Formula; Case; Functional; Remark; ZPE-uncorrected reaction energy (electronic energies only) [eV]; ΔrG at 200 °C, pi = 1 bar for every gas [eV]; ΔrG at 300 °C, pi = 1 bar for every gas [eV]; ΔrG at 400 °C, pi = 1 bar for every gas [eV]
reaction MoOCl4(g) + 2 H2(g) → Mo(s) + 1/2 O2(g) + 4 HCl(g); -; rev-vdW-DF2; this method missed its lab check, putting depositions too far uphill; 3.22; 2.14; 1.91; 1.69
reaction Ru(C6H6)(chd)(g) + 1/3 O3(g) → Ru(s) + 2 C6H6(g) + H2O(g); chd: 1,3-cyclohexadiene; optB88-vdW//rev-vdW-DF2; this method missed its lab check, putting depositions too far uphill; -4.01; -5.23; -5.47; -5.71
reaction Rh(C2H4)2(acac)(g) + 9/4 HCHO(g) → Rh(s) + 7/2 C2H4(g) + 17/4 CO(g) + 11/4 H2(g); acac: acetylacetonate; optB88-vdW//rev-vdW-DF2; this method missed its lab check, putting depositions too far uphill; 4.36; -1.52; -2.57; -3.61
reaction Ir(MeCp)(chd)(g) + 63/2 N2O(g) → Ir(s) + 12 CO2(g) + 63/2 N2(g) + 15/2 H2O(g); chd: 1,3-cyclohexadiene; RPBE//rev-vdW-DF2; this method missed its lab check, putting depositions too far uphill; -77.59; -92.34; -95.12; -97.96